Computed values

r²SCAN gives tetragonal La2Rh4GaAl3 [#115] a stiffness matrix element C33 of 170.6 GPa, a stiffness matrix element C44 of 27.75 GPa, a ν_VRH of 0.371, a v_L (polycrystal) of 4.734 km s⁻¹, a polycrystalline shear wave velocity of 2.145 km s⁻¹ and a Debye characteristic temperature from elastic data of 270.5 K.

r²SCAN gives orthorhombic HfRuGe [#62] (+1% equibiaxial strain in (100)) a density of states within about 0.4 eV of the Fermi energy of 0.334 states/eV per atom, a strain energy E_s of 3.804 meV atom⁻¹ and a mean biaxial stress (tension positive) of 3.758 GPa.

HSEsol predicts that Be2BO3H [R-3c] (+1.5% biaxial strain in the (0001) plane) has a theoretical smallest direct gap of 7.492 eV.

GGA-PBEsol predicts that orthorhombic TaCo6Ti5 [#65] has a total magnetic moment per atom of 0.36 μB per atom.

v2-sregTM gives monoclinic Ir3Se2Te4 [#12] ([100] axis strained uniaxially by +1.5%) a density of states within about 0.2 eV of the Fermi energy of 0.184 states/eV per atom.

r²SCAN predicts that SnGeSi6 [P1] has a total energy with respect to the I-4-ordered phase of -1.750 meV atom⁻¹.

GGA-PBEsol gives trigonal ZrTaNi2Au2Al2 [#156] a volume of 15.7 Å³ per atom.

r²SCAN gives monoclinic Ga5AlP2Sb4 [#5] ((001)-plane biaxial strain: -2.4%, cell clamped out of plane) a CBM effective mass of 0.15 m₀.

r²SCAN gives monoclinic CsKPH5 [#8] a theoretical smallest direct gap of 3.014 eV.

LDA predicts that tetragonal LuScSi [#139] ((001)-plane biaxial strain: -3%, cell clamped out of plane) has a density of states within about 0.2 eV of the Fermi energy of 1.295 states/eV per atom.

GGA-PBEsol predicts that rhombohedral InGaAl5As7 [#160] (remark: doubtful) has a one-third of the trace of the high-frequency dielectric tensor of 10.72 and a static refractive index n(0) averaged over directions of 3.274.

PET-OMAD-S (machine-learned potential) gives monoclinic In3B2As2Sb3 [#8] a Debye characteristic temperature from elastic data of 247.9 K.